DFT results

compound & space group & case & method & remark & result \\
\hline
NbBSe & R$\bar{3}$m, no. 166 & neutral Se vacancy, pure-element reservoirs, 24-atom supercell & DFT-LDA & doubtful: it includes the strain energy of another functional's geometry & formation energy 2.60 eV \\
Ba2Pt3AgSn4 & P-4m2 & neutral Pt vacancy (5-fold site), 30-atom cell & DFT (r2SCAN) & - & density of electronic states g(E) within roughly 0.4 eV on either side of the Fermi level 0.497 states/eV per atom \\
KBa2BiO5 & Immm & - & DD-RSH-CAM & - & calculated largest E$_{g}$ near the Fermi energy 4.487 eV; calculated occupied-unoccupied gap 4.487 eV \\
Sr$_{8}$Sb$_{5}$S & I$\bar{4}$, no. 82 & - & BEEF-vdW & - & density of electronic states g(E) within roughly 0.4 eV on either side of the Fermi level 0.551 states/eV per atom \\
BaPd$_{5}$ & P6/mmm, no. 191 & Zn replacing Pd (8-fold site), on 1 of 30 sublattice sites & DFT (PBEsol) & - & ΔE$_{sub}$ -0.91 eV \\
Mn$_{2}$ZrWO$_{8}$ & Cmmm, no. 65 & (010) face, 7.0 Å thin film & PBEsol+DMFT & not the ground state & largest long-lived d-shell local moment in the paramagnetic state 3.913 μ_B; max. instantaneous d moment 3.989 μ_B \\
HfNb$_{2}$CN$_{2}$ & I4mm, no. 107 & (110) face, 8.9 Å thin film & DFT (PBEsol) & - & γ$_{surf}$ 1.67 J m⁻² \\
CuMnBiSe$_{3}$ & P2$_{1}$/m, no. 11 & (001) face, 16.5 Å thin film & DFT (r2SCAN) & not the ground state & net magnetization 0.83 μB/atom \\
MgLaSi$_{2}$ & I4$_{1}$/amd, no. 141 & (110) face, 7.6 Å thin film & mBEEF & - & work function 3.73 eV \\
La$_{3}$CoAl$_{3}$Si$_{2}$ & P$\bar{6}$2m, no. 189 & (10$\bar{1}$0) face, 18.4 Å thin film & DFT (PBEsol) & - & work function 2.80 eV \\
alpha-zirconium chloronitride & - & nanosheet, 2 ML & TM & - & conduction band minimum below the vacuum level 4.57 eV \\
Rh$_{4}$Co & C2/m, no. 12 & (001) face, 11.2 Å thin film & DFT (PBEsol) & - & average distance from each atom to its closest neighbor 2.530 Å; extent of the slab's atomic coordinates along the surface normal 9.603 Å; shortest nearest-neighbor distance 2.489 Å \\
Sc3As2S & C2/c & - & DFT (r2SCAN) & - & average distance d$_{avg}$ from S to the 6 nearest atoms 2.698 Å \\
PdAu$_{2}$ & R$\bar{3}$m, no. 166 & (11$\bar{2}$0) face, 5.7 Å thin film & DFT-LDA & doubtful: it includes the strain energy of another functional's geometry & γ$_{surf}$ 1.95 J m⁻² \\
NiNbO$_{4}$ & C2/m, no. 12 & (001) face, 18.4 Å thin film & DFT (r2SCAN) & - & γ$_{surf}$ 0.40 J m⁻² \\
Mg$_{2}$Cd$_{2}$S$_{3}$Se & Cm, no. 8 & neutral Mg vacancy (next to 3 S and 1 Se), pure-element reservoirs, 32-atom supercell & AM05 & doubtful: it includes the strain energy of another functional's geometry & formation energy 5.32 eV \\
RbLiWO$_{4}$ & I$\bar{4}$, no. 82 & (100) face, 8.6 Å thin film & hybrid DFT (HSE06) & - & conduction band minimum below the vacuum level 2.18 eV \\
Zn3Ga2Ge3N8 & P-4 & - & DFT (r2SCAN) & - & calculated largest E$_{g}$ near the Fermi energy 1.803 eV; calculated occupied-unoccupied gap 1.803 eV \\
Cd$_{5}$ZnS$_{5}$Te & Cm, no. 8 & neutral S vacancy (site 3 of 5), pure-element reservoirs, 36-atom supercell & vdW-DF-cx & doubtful: it includes the strain energy of another functional's geometry & formation energy 3.03 eV \\
GeSi$_{7}$ & Pmma, no. 51 & Al replacing Si (site 4 of 5), on 1 of 28 sublattice sites & TM & doubtful: it includes the strain energy of another functional's geometry & ΔE$_{sub}$ 1.02 eV \\
Ag$_{2}$Cr$_{2}$TiSe$_{6}$ & P$\bar{3}$1m, no. 162 & (10$\bar{1}$0) face, 10.8 Å thin film & DFT (r2SCAN) & - & ionization potential (IP) 5.26 eV \\
MoVS$_{3}$Se & P3m1, no. 156 & neutral Mo vacancy (next to 6 S), pure-element reservoirs, 36-atom supercell & r2SCAN+D3(BJ) & - & formation energy 6.52 eV \\
SrZnC2N4 & P21/m & Ge substituting for C (site 1 of 2), 1 in 8 & LC-ωPBE & - & calculated largest E$_{g}$ near the Fermi energy 8.920 eV; calculated occupied-unoccupied gap 8.920 eV \\
AgCrTiS$_{4}$ & P2/m, no. 10 & - & HSE03 & - & calculated largest E$_{g}$ near the Fermi energy 0.786 eV; calculated occupied-unoccupied gap 0.786 eV; maximum atom-resolved spin moment 2.918 μ_B \\
CsHg$_{2}$TlTe$_{4}$ & I222, no. 23 & - & DFT (r2SCAN) & - & unit-cell edge length a 7.430 Å; b-axis length 9.253 Å; lattice parameter c 9.855 Å; calculated density 6.122 g/cm3; average distance from each atom to its closest neighbor 2.852 Å; average distance d$_{avg}$ from Te to the 2 nearest atoms 2.775 Å \\
MgTi$_{2}$Ga$_{2}$ & P4/mbm, no. 127 & (100) face, 6.9 Å thin film & DFT (r2SCAN) & - & average distance from each atom to its closest neighbor 2.635 Å; extent of the slab's atomic coordinates along the surface normal 5.511 Å; shortest nearest-neighbor distance 2.589 Å \\
RhZnSb & F$\bar{4}$3m, no. 216 & Si replacing Sb, on 1 of 8 sublattice sites & r2SCAN+rVV10+SOC & - & density of electronic states g(E) within roughly 0.4 eV on either side of the Fermi level 0.501 states/eV per atom \\
Sr$_{2}$SH$_{2}$ & P$\bar{3}$m1, no. 164 & - & DFT (r2SCAN) & - & C44 32.83 GPa; isotropic Poisson ratio (VRH) 0.224; polycrystalline longitudinal elastic wave velocity v$_{l}$ 5.024 km/s; speed of sound (shear waves, polycrystal) 2.998 km/s; Debye temperature derived from elastic moduli 356.8 K \\
V$_{3}$W$_{5}$ & P4/mmm, no. 123 & - & HISS & - & density of electronic states g(E) within roughly 0.2 eV on either side of the Fermi level 0.484 states/eV per atom \\
EuFe5 & P6/mmm & - & TASK & - & density of electronic states g(E) within roughly 0.4 eV on either side of the Fermi level 2.236 states/eV per atom; spin polarisation in the vicinity of the Fermi level 36.10 %; maximum atom-resolved spin moment 6.165 μ_B \\
rock-salt HfC & Fm-3m & Pd substituting for Hf, 6.25% Pd & optB88-vdW & - & density of electronic states g(E) within roughly 0.4 eV on either side of the Fermi level 0.163 states/eV per atom \\
In$_{4}$Sb$_{4}$SeS$_{3}$ & Cm, no. 8 & - & r2SCAN+rVV10 & - & calculated bandgap 1.12 eV \\